ZrTiC2 (Pmmn); PBE; volume: 12 Å³ per atom
Hf2ZrC3 (P2/m), B substituting for C (site 1 of 4), 16.7% B; PBEsol; lattice constant a: 5.709 Å; lattice constant b: 3.285 Å; lattice constant c: 8.091 Å; mean distance from the doped site to its 6 nearest neighbours: 2.370 Å; change in volume per atom: 1.712 %
vanadium boride (V₃B₄) (Immm, #71); r2SCAN (remark: doubtful: it includes the strain energy of another functional's geometry); formation energy: -0.9 eV per atom; vs experimental value: formation enthalpy -486.6 kJ/mol (298 K)
Pt (platinum) (Fm3̄m, #225), (111) facet, 6.9 Å film; PBE; work function: 5.8 eV; vs experimental value: work function 5.7 eV (single crystal, (111) face, photoemission)
Cu2GeSe3 (Cc), (010) surface, 6.0 Å film; r²SCAN+D3(BJ)-ATM; work function: 5.3 eV
Ni-Cu-Al compound Ni₅CuAl₆ (Cmmm, #65), (010) facet, 12.2 Å film; r²SCAN+rVV10 (remark: doubtful: it includes the strain energy of another functional's geometry); surface energy: 2.0 J/m²
Fe-Pd-Sn-Pb compound FePdSn₃Pb (C2, #5); PBEsol; density of states within about 0.4 eV of the Fermi level: 0.642 states/eV per atom; spin polarisation near the Fermi level: -30.09 %; largest spin moment on one atom: 1.882 μB; energy of mixing from FePdPb4 and FePdSn4 in the I422 structure: 18.43 meV/atom
silver iron gallium selenide (AgFeGa₄Se₈) (P1, #1), Br substituting for Se (site 2 of 4), 1 in 16; PET-OMat-S (machine-learned potential); substitution energy: -0.4 eV
AlB₅N₆ (Cm, #8), neutral N-site vacancy (site 1 of 6), 36-atom cell; rVV10; mean outward shift of the defect site's first shell of neighbours: 0.067 Å; largest shift of a host atom: 0.309 Å
AlPS₄ (aluminum thiophosphate) (P222, #16), Br substituting for S (site 2 of 2), 1 in 16; PBE+D3; net spin moment of the cell: 1 μB; largest spin moment on one atom: 0.385 μB
TaWMo₂S₅Se₃ (Pm, #6); LDA (remark: doubtful: it includes the strain energy of another functional's geometry); energy of mixing from W2Mo2S5Se3 and Ta2Mo2S5Se3 in the Pm structure: 4.058 meV/atom
copper hafnium phosphide (Cu₂HfP₂) (P3̄m1, #164), neutral native Cu interstitial, 30-atom cell; r2SCAN; density of states within about 0.4 eV of the Fermi level: 0.164 states/eV per atom
Pt-Cu compound PtCu₃ (C2/m, #12), (010) facet, 8.1 Å film; LDA (remark: doubtful: it includes the strain energy of another functional's geometry); surface energy: 2.2 J/m²
Hg₆SeTe₅ (P3m1, #156), neutral Hg-site vacancy (site 2 of 6), 36-atom cell; PBEsol; mean outward shift of the defect site's first shell of neighbours: -0.306 Å; largest shift of a host atom: 0.318 Å
SnSiGe2 (Pm), Ga substituting for Si (site 1 of 3), 1 in 6; PBE; lattice constant a: 7.266 Å; lattice constant b: 4.153 Å; lattice constant c: 10.25 Å; mean distance from the doped site to its 4 nearest neighbours: 2.491 Å; change in volume per atom: 0.475 %
yttrium scandium indium nitride (YScInN₃) (I4mm, #107), Si substituting for N (next to 4 In, 1 Sc and 1 Y), 1 in 15; LDA (remark: doubtful: it includes the strain energy of another functional's geometry); substitution energy: 4.7 eV